formula; system; method; remark; ground-state QTAIM charge of O [e]; final-state Bader charge of O, including the core-hole charge [e]
hydroxylated monoclinic ZrO2(-111), with 4.5 bridging OH per nm²; "surface O atom (bonded to H and Zr, and to Ta of the adsorbate; donating an H bond to O; 0.9 Å above the adsorbate-free surface's top heavy atom) beside reacted Ta(NMe2)5 (turned into C10H31N5Ta (with H from the slab, on O)), coverage 0.75 per nm²"; r2SCAN on r2SCAN+rVV10 geometries; other products may be lower; -1.33; -0.87
HfO2(-111) (monoclinic, hydroxylated, 2.3 terminal OH nm⁻² + 2.3 bridging OH nm⁻²); "surface O atom (bonded to 3 Hf, and to Sn of the adsorbate; 1.3 Å below the adsorbate-free surface's top heavy atom) beside the adsorbed product of the step O-H* + Sn(NMe2)4 → O-Sn(NMe2)3* + HNMe2, adsorption density 0.76 nm⁻²"; r2SCAN on r2SCAN+rVV10 geometries; the product may have lower forms; -1.36; -0.84